r2SCAN+rVV10 predicts that a vacuum-separated HfO2 (110) slab containing 8 cation planes and constructed from the non-centrosymmetric orthorhombic structure (space group Pca2_1) (polar axis ∥ c, 1 O removed and 1 NH put in instead at each surface of a 36 Å² cell) (remark: not checked against measurements) has an interlayer separation Δz between cation planes 1 and 2 (plane 1 at the surface, two-face average) of 1.329 angstrom, an interlayer separation Δz between cation planes 2 and 3 (plane 1 at the surface, two-face average) of 2.185 angstrom, an interlayer separation Δz between cation planes 3 and 4 (plane 1 at the surface, two-face average) of 1.496 angstrom and an interlayer separation Δz between cation planes 4 and 5 (plane 1 at the surface, two-face average) of 2.104 angstrom.